First-principles data

We ran PET-OMat-S (machine-learned potential) on neutral V_In (next to 3 As and 1 P) in In₃Ga₄P₄As₃ (R3m, No. 160) (42-atom cell, from the pure elements) and found that its formation energy is 2.32 eV.
When neutral Fe_Ni (site 4 of 4) in MnFePd₂Ni₄ (Pmm2, No. 25) (32-atom cell, from the pure elements) is calculated with DFT (PBEsol), the formation energy is 0.35 eV.
We ran MS-B86bl on neutral Cᵢ in V₂Pt₃ (I4/mmm, No. 139) (25-atom cell, Pt-rich) (remark: doubtful: it includes the strain energy of another functional's geometry) and found that its formation energy is 1.02 eV.
When a neutral Cu interstitial in Hf2Se3Te (Cm) (36-atom cell, from the pure elements) is calculated with r²SCAN+D3(BJ), the formation energy is 0.74 eV.
We ran r²SCAN+rVV10+SOC on neutral Ta_Hf in Hf₂TaAu (P4/mmm, No. 123) (32-atom cell, from the pure elements) (remark: doubtful: it includes the strain energy of another functional's geometry) and found that its formation energy is 0.61 eV.
We ran PET-OMat-S (machine-learned potential) on a neutral Nb vacancy in NbWS4 (P1) (36-atom cell, from the pure elements) (remark: doubtful: it includes the strain energy of another functional's geometry) and found that its formation energy is 6.72 eV.
When a neutral Se vacancy in Hg3ZnSe4 (I-42m) (32-atom cell, from the pure elements) is calculated with DFT (PBEsol), the formation energy is 1.75 eV.
We ran r2SCAN meta-GGA on a neutral Mg vacancy (next to 3 Se and 1 Te) in Mg2Cd4Se3Te3 (Cm) (36-atom cell, from the pure elements) and found that its formation energy is 4.66 eV.
We ran MS0 on a neutral Mg vacancy (site 2 of 2) in Mg2CdSn3O6 (Cm) (48-atom cell, from the pure elements) (remark: doubtful: it includes the strain energy of another functional's geometry) and found that its formation energy is 7.08 eV.
When neutral V_Sc in Sc₃GaO (P6₃/mmc, No. 194) (30-atom cell, from the pure elements) is calculated with MACE-MPA-0 (machine-learned potential), the formation energy is 1.26 eV.
When neutral Cu_Fe in FePtPdCu (I4̄m2, No. 119) (32-atom cell, from the pure elements) is calculated with MACE-MPA-0 (machine-learned potential), the formation energy is 0.29 eV.
When neutral Ta_Nb (site 4 of 5) in TaNb₁₄Rh (P4/mmm, No. 123) (32-atom cell, from the pure elements) is calculated with r²SCAN+SOC (remark: doubtful: it includes the strain energy of another functional's geometry), the formation energy is 0.09 eV.
We ran HSE06 hybrid DFT on neutral In_Ga (site 2 of 3) in ordered In₀.₅Ga₀.₃₇₅Al₀.₁₂₅Sb (Cm, No. 8) (32-atom cell, from the pure elements) (remark: doubtful: it includes the strain energy of another functional's geometry) and found that its formation energy is -0.03 eV.
When neutral Ta_Ge (site 1 of 2) in ScGe₂TaO₈ (I4̄, No. 82) (24-atom cell, from the pure elements) is calculated with DFT-LDA (remark: doubtful: it includes the strain energy of another functional's geometry), the formation energy is -2.22 eV.
We ran PET-MAD-S 1.6 (machine-learned potential) on neutral Gaᵢ in CaTi₂Ga₄ (I4/mmm, No. 139) (28-atom cell, from the pure elements) and found that its formation energy is 2.82 eV.
We ran r2SCAN meta-GGA on neutral V_P (site 3 of 7) in Ga₅Al₂P₇ (R3m, No. 160) (42-atom cell, from the pure elements) and found that its formation energy is 3.95 eV.
When neutral V_La (15-fold site) in Mg₃La₄Co₂ (P2/m, No. 10) (36-atom cell, from the pure elements) is calculated with r2SCAN meta-GGA, the formation energy is 2.40 eV.
When a neutral Hg interstitial in AcHgO6I (P312) (27-atom cell, from the pure elements) is calculated with HSE06 hybrid DFT (remark: doubtful: it includes the strain energy of another functional's geometry), the formation energy is 2.68 eV.
When neutral V_O (4-fold site) in Ba₂LaZrO₆ (C2/m, No. 12) (30-atom cell, from the pure elements) is calculated with HSE06 hybrid DFT (remark: doubtful: it includes the strain energy of another functional's geometry), the formation energy is -2.14 eV.
When neutral Nb_Ta in ordered Ta₀.₅Nb₁.₅C (Pmn2₁, No. 31) (24-atom cell, from the pure elements) is calculated with DFT (PBEsol), the formation energy is 0.19 eV.
When neutral V_Zn in Ir₇Zn (Fm3̄m, No. 225) (32-atom cell, Zn-rich) is calculated with r2SCAN meta-GGA, the formation energy is 2.07 eV.
When neutral Ga_P (site 2 of 2) in Ga₄NP₂As (Pm, No. 6) (32-atom cell, from the pure elements) is calculated with DFT (PBEsol) (remark: doubtful: it includes the strain energy of another functional's geometry), the formation energy is 2.24 eV.
We ran r2SCAN meta-GGA on neutral As_N in Ca₂La₄As₃N₂ (I4/mmm, No. 139) (33-atom cell, from the pure elements) and found that its formation energy is 2.66 eV.
We ran HSE06 hybrid DFT on a neutral Cl vacancy (site 1 of 2) in KNa2YCl6 (R3) (30-atom cell, from the pure elements) (remark: doubtful: it includes the strain energy of another functional's geometry) and found that its formation energy is 4.67 eV.